- Fe2Ni2In (space group R-3m): PBEsol elastic stiffness coefficient c<sub>13</sub> 111.1 GPa, elastic stiffness coefficient c<sub>33</sub> 236.9 GPa, elastic stiffness coefficient c<sub>44</sub> 45.61 GPa, highest spin moment of any atom 2.622 μ_B, ν<sub>VRH</sub> 0.392, polycrystalline longitudinal sound velocity 4.926 km/s
- CdPd<sub>2</sub>La (space group No. 166): PBEsol elastic stiffness coefficient c<sub>13</sub> 54.91 GPa, elastic stiffness coefficient c<sub>33</sub> 100.5 GPa, elastic stiffness coefficient c<sub>44</sub> 26.20 GPa, direction-averaged Drude plasma frequency 4.771 eV, in-plane Drude plasma frequency 5.391 eV, c-axis Drude plasma frequency 3.186 eV
- RhPbF<sub>6</sub> (space group No. 148): PBEsol elastic stiffness coefficient c<sub>13</sub> 12.17 GPa, elastic stiffness coefficient c<sub>33</sub> 36.18 GPa, elastic stiffness coefficient c<sub>44</sub> 20.87 GPa, highest spin moment of any atom 0.557 μ_B, ν<sub>VRH</sub> 0.203, polycrystalline longitudinal sound velocity 2.164 km/s
- YAsO<sub>3</sub> (space group No. 160): PBEsol elastic stiffness coefficient c<sub>13</sub> 51.17 GPa, elastic stiffness coefficient c<sub>33</sub> 62.93 GPa, elastic stiffness coefficient c<sub>44</sub> 18.86 GPa, ν<sub>VRH</sub> 0.366, polycrystalline longitudinal sound velocity 4.973 km/s, v<sub>t</sub> (polycrystal) 2.283 km/s
- MgTl2SiTe4 (space group I-42m): AM05 elastic stiffness coefficient c<sub>13</sub> 13.68 GPa, elastic stiffness coefficient c<sub>33</sub> 53.87 GPa, elastic stiffness coefficient c<sub>44</sub> 11.10 GPa, ν<sub>VRH</sub> 0.288, polycrystalline longitudinal sound velocity 2.373 km/s, v<sub>t</sub> (polycrystal) 1.295 km/s
- RbCsS (space group No. 131): PBEsol elastic stiffness coefficient c<sub>13</sub> 10.09 GPa, elastic stiffness coefficient c<sub>33</sub> 29.29 GPa, elastic stiffness coefficient c<sub>44</sub> 5.03 GPa, ν<sub>VRH</sub> 0.322, polycrystalline longitudinal sound velocity 2.717 km/s, v<sub>t</sub> (polycrystal) 1.392 km/s
- Zn8SeTe7 (space group P-42m): PBEsol elastic stiffness coefficient c<sub>13</sub> 41.27 GPa, elastic stiffness coefficient c<sub>33</sub> 72.83 GPa, elastic stiffness coefficient c<sub>44</sub> 32.95 GPa, ν<sub>VRH</sub> 0.295, polycrystalline longitudinal sound velocity 3.850 km/s, v<sub>t</sub> (polycrystal) 2.075 km/s
- ZrSc<sub>2</sub>In (space group No. 123): PBEsol elastic stiffness coefficient c<sub>13</sub> 66.81 GPa, elastic stiffness coefficient c<sub>33</sub> 96.34 GPa, elastic stiffness coefficient c<sub>44</sub> 75.26 GPa, direction-averaged Drude plasma frequency 3.676 eV, in-plane Drude plasma frequency 4.155 eV, c-axis Drude plasma frequency 2.450 eV
- CuYOSe (space group No. 129): N12 elastic stiffness coefficient c<sub>13</sub> 55.48 GPa, elastic stiffness coefficient c<sub>33</sub> 104.5 GPa, elastic stiffness coefficient c<sub>44</sub> 34.47 GPa, ν<sub>VRH</sub> 0.284, polycrystalline longitudinal sound velocity 4.714 km/s, v<sub>t</sub> (polycrystal) 2.587 km/s
- GaAl<sub>2</sub>Zr (space group No. 139): r²SCAN elastic stiffness coefficient c<sub>13</sub> 43.91 GPa, elastic stiffness coefficient c<sub>33</sub> 216.0 GPa, elastic stiffness coefficient c<sub>44</sub> 90.80 GPa, ν<sub>VRH</sub> 0.190, polycrystalline longitudinal sound velocity 6.648 km/s, v<sub>t</sub> (polycrystal) 4.111 km/s
- Pd<sub>3</sub>Mo (space group No. 139): HSE06 elastic stiffness coefficient c<sub>13</sub> 180.5 GPa, elastic stiffness coefficient c<sub>33</sub> 327.2 GPa, elastic stiffness coefficient c<sub>44</sub> 128.7 GPa, ν<sub>VRH</sub> 0.316, polycrystalline longitudinal sound velocity 5.577 km/s, v<sub>t</sub> (polycrystal) 2.890 km/s
- AgCd<sub>2</sub>Nb (space group No. 123): PBEsol elastic stiffness coefficient c<sub>13</sub> 104.8 GPa, elastic stiffness coefficient c<sub>33</sub> 140.5 GPa, elastic stiffness coefficient c<sub>44</sub> 63.47 GPa, direction-averaged Drude plasma frequency 5.624 eV, in-plane Drude plasma frequency 6.245 eV, c-axis Drude plasma frequency 4.110 eV
- InZn<sub>2</sub>LiO<sub>4</sub> (space group No. 121): PBEsol elastic stiffness coefficient c<sub>13</sub> 93.99 GPa, elastic stiffness coefficient c<sub>33</sub> 137.0 GPa, elastic stiffness coefficient c<sub>44</sub> 52.72 GPa, ν<sub>VRH</sub> 0.363
- AgGeP (space group No. 160): BEEF-vdW elastic stiffness coefficient c<sub>13</sub> 18.46 GPa, elastic stiffness coefficient c<sub>33</sub> 199.4 GPa, elastic stiffness coefficient c<sub>44</sub> 7.97 GPa, ν<sub>VRH</sub> 0.301
- CdBa<sub>2</sub>O<sub>3</sub> (space group No. 164): LDA elastic stiffness coefficient c<sub>13</sub> 75.52 GPa, elastic stiffness coefficient c<sub>33</sub> 153.4 GPa, elastic stiffness coefficient c<sub>44</sub> 44.12 GPa, ν<sub>VRH</sub> 0.378, polycrystalline longitudinal sound velocity 4.455 km/s, v<sub>t</sub> (polycrystal) 1.975 km/s
- CuRbS (space group No. 194): HSE03 elastic stiffness coefficient c<sub>13</sub> 14.95 GPa, elastic stiffness coefficient c<sub>33</sub> 61.82 GPa, elastic stiffness coefficient c<sub>44</sub> 18.17 GPa, ν<sub>VRH</sub> 0.239, polycrystalline longitudinal sound velocity 4.217 km/s, v<sub>t</sub> (polycrystal) 2.470 km/s